Simulation summary

scalar-relativistic r2SCAN gives a two-atom system of uncharged Mg and Ni in free space (state: lowest found, ratio: interaction energy / unscreened nuclear repulsion energy) (remark: not checked against measurements) an interatomic screening function at 1.6 Å separation of 0.000994, an interatomic screening function at 1.8 Å separation of 0.000327, an interatomic screening function at 2 Å separation of -0.000172 and an interatomic screening function at 2.2 Å separation of -0.000435.
DD-r2SCAN predicts that the calcium–hydrogen complex (Ca_Ga–Hᵢ) in wurtzite gallium nitride (space group P6₃mc, No. 186) (net magnetization 1 μB (q = +1), 0 μB (q = 0)) (remark: from an extrapolated curve; such values missed their lab check) has a structural relaxation energy of the q = +1 state from the atomic positions of the q = 0 state of 0.53 eV and an electron–phonon coupling strength (Huang–Rhys factor) in charge state +1, from the geometry of charge state 0 of 14.
DD-RSH-CAM predicts that tantalum incorporated on the aluminum sublattice in cubic ordered In₀.₇₅Al₀.₂₅As (space group P-43m, No. 215) (alloy with ordered site occupancies) (remark: spin-orbit coupling matters here, and is left out; less sure for a partly filled d or f shell) has a (2+/1+) CTL above the VBM of 0.47 eV, a (2+/1+) CTL below the CBM of 0.68 eV, a (1+/0) CTL above the VBM of 0.81 eV and a (1+/0) CTL below the CBM of 0.35 eV.
ωB97M-V/SMD//B3LYP-D4 predicts that aqueous-phase rupture of the Zr–N linkage in ZrF₃-NHZr(OH)₃, a molecular model of surface-oxidised zirconium nitride, by water alone (neat H₂O, hydrolytic route, 3 added explicit H₂O) (remark: this method missed its lab check; the metal has fewer neighbors than in many solids, so may react far more easily than its film; the metal may hold too few waters; ωB97M-V's barriers on metals are below measured ones; forms with a further bridge, which can be much lower, were left out) has a ΔG‡ component at 25 °C from the electronic energy in vacuum of 49.5 kJ mol⁻¹, an implicit solvation contribution to the free energy barrier at 25 °C of 31.7 kJ mol⁻¹, a vibrational zero-point term in the activation Gibbs energy at T = 25 °C of -3.8 kJ mol⁻¹, a thermal enthalpy component of the free energy barrier at 25 °C of -1.1 kJ mol⁻¹ and an entropy term (-TΔS) of the free energy barrier at 25 °C of 1.1 kJ mol⁻¹.
PBE0-D3(BJ) predicts that the gas-phase reaction SbFCl2 → SbCl2 + F has a reactant Sb-F distance to the leaving group of 1.898 Å, a total Mayer-Wiberg bond order to the leaving ligand of 0.63, a relaxed force constant of the breaking bond of 382 N/m, a total Bader charge of the departing ligand in the reactant complex of -0.71 e and an electronic dissociation energy with fragments kept at their geometries in the reactant of 445 kJ mol⁻¹.
r2SCAN on r2SCAN+rVV10 geometries gives a C atom (bonded to 2 H and 2 C; 1.7 Å above the adsorbate-free surface's top heavy atom) of intact adsorbed 3-hexyne on half-monolayer (2×1) phase of O in triply coordinated sites on Mo(110) (adsorbed at a surface density of 0.89 × 10¹⁴ per cm²) (remark: a bond of the surface opens) a Bader charge on C in the ground state of 0.07 e, a C Bader charge (core-hole state, incl. hole charge) of -1.07 e and a change in adsorbate Bader electron population from the ground state to the core-hole state (overestimates electron transfer) of 0.56.
ωB97M-V//ωB97X-D3(BJ) predicts that Cl loss from WCl₂(OH)⁺ to give WCl(OH)⁺ in the gas phase (remark: not checked against measurements; a ground state's spin is unsure) has a ΔE_diss(0 K) of 4.14 eV.
RPBE on r2SCAN+rVV10 geometries gives single V atom on a freestanding h-BN sheet, one layer thick, with a divacancy (remark: the same calculation in r2SCAN+rVV10 missed its lab check) a depth of the deepest binding site below the free-atom energy (positive if bound) of 7.50 eV, an energy at the penetration transition state, referenced to the free atom of -6.88 eV, an energy of the lowest-energy site referenced to the adatom on the pristine sheet of -7.22 eV and an energy relative to an adatom on the pristine sheet at the transition state for passing through of -6.60 eV.
r2SCAN+rVV10//rev-vdW-DF2 gives the conversion of adsorbed CCHCH₂CCCH₂CHC and adsorbed oxygen into adsorbed CCHCH₂CCCHCHC and adsorbed OH on Ir(211) (remark: not checked against measurements) a reaction energy E_rxn, non-interacting separate adsorbates of -0.53 eV.
transition-state theory on r2SCAN+rVV10 gives the reaction N-H* + HfCp(NMe2)3 → N-Hf(C5H5)(NMe2)2* + HNMe2 (HfCp(NMe2)3 = (cyclopentadienyl)tris(dimethylamido)hafnium) at a full inhibitor layer of butylamine (bound by BuNH2 → C4H11N*; 1.7 per nm²) on a-Si₃N₄ surface bearing 4.3 NH₂ groups and 4.3 NH groups per nm² (10 Pa gas pressure, 1.16 nm² cell) (remark: not checked against measurements; a spectator ligand has slipped on or left its metal; an unconfirmed saddle; its edge-sharing tetrahedra may be unusually reactive; one patch of a glass that a learned potential made; the separated products may be too high; the slab has a lower form; with estimated vibrations) a log10 of the net rate per site in s⁻¹ at 150 °C, for this reaction in the absence of competing ones of -5.6, a log10 of the net rate per site in s⁻¹ at 250 °C, for this reaction in the absence of competing ones of -5.4 and a log10 of the net rate per site in s⁻¹ at 350 °C, for this reaction in the absence of competing ones of -5.3.
transition-state theory on rev-vdW-DF2//r2SCAN+rVV10 predicts that the reaction RuCp2 → Ru(C5H5)* + C5H5* (RuCp2 = bis(cyclopentadienyl)ruthenium) on amorphous HfO₂ with 6.7 OH/nm² (10 Pa gas pressure, 1.19 nm² cell) (remark: this method missed its lab check on sticking probabilities; a higher saddle may lie on the way; a lower path may exist; crowded by its periodic images; one patch of a glass that a learned potential made; the saddle covers only part of the step; the saddle may be that of another motion; with estimated vibrations) has a base-10 logarithm of the unimolecular rate constant from the adsorbed state in s⁻¹ at 250 °C of -14.8.
ωB97M-V//ωB97X-D3(BJ) predicts that the gas-phase dissociative electron attachment e⁻ + Ge(O)Me2 → Ge(O)Me + CH3⁻ (remark: not checked against measurements) has a reaction threshold energy from thermochemistry at 0 K of 2.81 eV.
r²SCAN predicts that an O atom (bonded to 2 In and 1 Ga; 3.85 Å from the defect) at interstitial H (charge -1; as H on metal; nearest metals Zn at 1.7 Å, In at 1.8 Å, Ga at 3.0 Å, Zn at 3.0 Å and Ga at 3.5 Å) in non-crystalline InGaZnO₄ formed by cooling at 270 kelvin per picosecond (remark: not checked against measurements; a learned potential made the glass; usually not the lowest form at this charge; without the cell's charged background, about 0.2 eV higher per unit of positive charge; with the core hole its sign may differ) has an O 1s XPS binding energy shift (initial-state approximation) referenced to the mean of all O sites in the defect-free film of -0.73 eV and a change in the atom's initial-state O 1s binding energy on introducing the defect of -0.04 eV.
rev-vdW-DF2 gives CoH(PF₃)₂ on the (0001) surface of cobalt (remark: some starts fell apart, so it may be short-lived) a Bader net charge Q_ads of -0.46 e, a Δφ on adsorption at 0.85 nm² per adsorbate of 0.38 eV and an upper end of the adsorbate's harmonic vibrational spectrum of 991 cm⁻¹.
r2SCAN+rVV10 predicts that the etch step (*O)2SiF2 + H(g) → (*O)SiHF2 + *O• (H• breaking the Si-O back bond, from the Si side; once the site has reacted with 1 HF) on α-cristobalite SiO₂(101) with 4.9 F atoms per nm² (periodic surface cell, 1.63 nm² in area) (remark: other bonds change too) has a ZPE correction to the reaction energy (separated reactants → product) of 0.22 eV.
DD-r2SCAN predicts that P on O's site in MgO (space group Fm-3m) (net spin 1 μB at charge +2 and 2 μB at charge +1) (remark: one charge is never the lowest (negative U); a lower electronic state was found; such values missed their lab check) has a structural relaxation energy of the q = +2 state from the atomic positions of the q = +1 state of 1.96 eV and a structural relaxation energy of the q = +1 state from the atomic positions of the q = +2 state of 3.56 eV.
ωB97M-V/C-PCM//B3LYP-D4 predicts that aqueous germanium–germanium bond oxidation in the GeHF₂–GeH₃ cluster model of Ge with HO₂⁻ as the oxidant (reactants plus 3 explicit H2O, etchant conc. 1 M, multistep oxidative route) (remark: this method missed its lab check; no saddle was found, so a constrained structure stands in for it; in ωB97M-V/SMD it lies below a neighboring minimum, so is no barrier from that side) has a G_rel of the 1st TS (forming Ge–O bond, 25 °C, zero at separated reactants) of 23.5 kJ mol⁻¹.
rev-vdW-DF2 predicts that the reaction Si2H6* + I* → SiH3SiH2* + HI* on Si-terminated HfSi(210) (axes b < c < a) (remark: not checked against measurements) has a reaction energy E_rxn, non-interacting separate adsorbates of 0.79 eV.
RPBE//r2SCAN+rVV10 predicts that the reaction BH3(g) → BH2* + H* (dissociative adsorption) at the two atoms of one dimer (bare Si and bare Si) on clean Si(001)-2×1, with one Ge atom in the nearest like top site that isn't bonded to the site (2.36 nm² cell) (remark: r2SCAN+rVV10 missed its lab check on barriers) has a surface reaction barrier from the adsorbed reactant, E_act of 0.08 eV, a ΔETS with reactants at infinite separation as reference of -1.55 eV and a reverse reaction barrier of 0.04 eV.
rev-vdW-DF2 predicts that SiHCl₂* → SiCl₂* + H* on the Si-terminated C54-TiSi₂(111) surface (remark: this method missed its lab check) has an Ea from the adsorbed reactant of 0.32 eV.
LAK on r2SCAN geometries predicts that an O atom (bonded to 1 In and 2 Zn; 3.11 Å from the defect) at an O vacancy (charge +2; the missing O was bonded to 1 In and 3 Zn; nearest metals Zn at 2.0 Å, Zn at 2.3 Å, In at 2.6 Å, Zn at 2.7 Å and Zn at 3.3 Å) in indium zinc oxide (amorphous, 1 In per 3 Zn) (remark: such values missed their lab check; a learned potential made the glass; the sign means little, as η is near 1) has a ¹⁷O C_Q of 2.59 MHz.
r²SCAN gives hydrogen incorporated on the nitrogen sublattice in WC-type tantalum nitride (remark: a doubtful electronic state; not checked against measurements) a relaxation volume of 1.4 Å3, a rate of change of formation energy with (001) in-plane biaxial tensile strain of -72 meV/%, a lowest slope of formation energy vs. tensile strain among defect orientations, uniaxial stress along [100] of -63 meV/% and a rate of change of the formation energy with uniaxial-stress tensile strain along [100], highest value over orientations of 48 meV/%.
RPBE predicts that the fcc Cu(111) / 4 atomic planes of hcp Re(0001) / fcc Cu(111) junction (listed from the bottom up, matched at 16:13:16 surface cells, strained by up to 1.1%, each crystal's close-packed rows turned from the last one's by 14° then 14°, the two leads aligned) (remark: the same calculation in r2SCAN missed its lab check; an idealized interface) has an adhesion energy between the rhenium layer and the upper copper of 2.59 J/m².
TASK on r2SCAN geometries gives crystalline silicon (Fd-3m) with 9.2×10²⁰ cm⁻³ of gallium impurities occupying 1.85% of the lattice sites (neutral dopants in a periodic supercell, undoped r2SCAN lattice parameters, without SOC) (remark: the same calculation in HSE06 missed its lab check) a hole optical effective mass of 0.341 m₀ and a plasma energy Ep without background dielectric screening of 1.93 eV.
PBEsol on r2SCAN geometries gives aluminum incorporated on the tungsten sublattice in trigonal ditungsten carbide (W₂C) (space group P-31m, No. 162) (remark: not checked against measurements) a solution energy of Al relative to bulk Al and bulk W of 0.26 eV.
harmonic transition-state theory on rev-vdW-DF2 predicts that the reaction Hf(N(CH3)2)(NH3)* → Hf(N(CH3)2)* + NH3* on Hf/N-terminated HfN(100) (remark: this method missed its lab check on barriers; the program warned about an electronic state) has a log10 of the forward rate constant in s⁻¹ at 200 °C of 2.9, a log10 of the forward rate constant in s⁻¹ at 300 °C of 4.5, a log10 of the forward rate constant in s⁻¹ at 400 °C of 5.7 and a log10 of the reverse rate constant in s⁻¹ at 300 °C, per site at unit coverages of 6.0.
B2GP-PLYP-D3(BJ)//ωB97X-D3(BJ) predicts that the gas-phase dissociation ZrF4(thf) → ZrF4 + THF (thf: tetrahydrofuran) (remark: not checked against measurements) has a BDE(0 K) of 1.07 eV.
r2SCAN-D4//ωB97X-D3(BJ) predicts that the gas-phase dissociative ionization e⁻ + WSCl4 → WSCl3⁺ + Cl + 2 e⁻ (remark: not checked against measurements) has a reaction threshold energy from thermochemistry at 0 K of 10.66 eV.
LC-ωPBE-D3(BJ)/SMD//B3LYP-D4 predicts that Ti–O bond cleavage in TiF₃-OTi(OH)₃ (a cluster model of TiO₂) by F⁻ in aqueous solution (3 additional explicit H₂O, etchant at 1 mol L⁻¹, path starting with binding of the new group at the metal center) (remark: this method missed its lab check; includes the metal's uptake of water; the metal may hold too few waters; forms with a further bridge, which can be much lower, were left out) has a ΔG(separated reactants → product complex) at 25 °C of -16.6 kJ mol⁻¹.
BEEF-vdW on rescaled rev-vdW-DF2 geometries gives W substituting for one Co atom in the top layer of Co/Si-terminated CoSi₂(110) (remark: the same calculation in rev-vdW-DF2 missed its lab check on pure metals; reference state: metastable, as the impurity lies lower away from the site) a segregation energy ΔE_seg referenced to a like site 3.8 Å beneath the surface (negative values favour this site) of -0.57 eV.
r²SCAN gives V_O–2F complex near the interface of a-HfO₂ on a-InGaZnO₄ (a-HfO₂ side of interface 1, d = 0.0 Å) (remark: one site in one model; includes a wider rearrangement of the stack; a lower structure may be missing; not checked against measurements) a total binding energy with respect to 2 isolated F atoms (positive = stable), with the charge state held at +2 of 6.61 eV, a passivation energy gain relative to 2 free F atoms (positive = bound), for the Fermi level at EV in a-InGaZnO₄ of 6.61 eV, a −ΔE for the capture of 2 free F atoms, EF at midgap of a-InGaZnO₄ of 6.61 eV and a total binding energy with respect to 2 isolated F atoms (positive = stable), Fermi level at the a-InGaZnO₄ conduction band edge of 7.82 eV.
ωB97M-V/SMD//B3LYP-D4 with no outer waters gives the aqueous conversion of [WO2(C4H4O6)(OH)]⁻ (distorted octahedral, singlet, ligand bound by 1 alcohol O and 2 carboxyl O, protonated at alcohol O and carboxyl O) to [WO(C4H3O6)(OH)2]⁻ (octahedral, singlet, ligand bound by 2 alcohol O and 1 carboxyl O, protonated at carboxyl O) (balanced by liquid water; ligand, in any protonation state: L-tartrate) (remark: not checked against measurements) a ΔG°(25 °C) of 3.4 kJ mol⁻¹.